{"formula": "orthorhombic Mn3Sb2Ta3", "sg": "Pmm2, orthorhombic", "xc": "r2SCAN", "total magnetic moment per atom [μB/atom]": 0.95}
{"formula": "CrCoTe2", "sg": "P-3m1", "xc": "AM05", "total magnetic moment per atom [μB/atom]": 1.14}
{"formula": "orthorhombic AuO8S2Y", "sg": "Amm2, orthorhombic", "case": "under an applied pressure of 10 GPa", "xc": "PET-MAD-S 1.6 (machine-learned potential)", "cell volume per atom [Å^3/atom]": 11.6}
{"formula": "rhombohedral ordered Sc0.5In0.5N", "sg": "R-3m, rhombohedral", "xc": "PET-MAD-S 1.6 (machine-learned potential)", "cell volume per atom [Å^3/atom]": 11.9}